First-principles data

With DFT (LDA), we obtain for Ga3AlSb2As2 (Amm2) an energy of mixing from Ga3AlSb4 and Ga3AlAs4 in the Amm2 structure of 32.41 meV/atom and a highest zone-centre vibration of the computed cell of 346.9 cm⁻¹.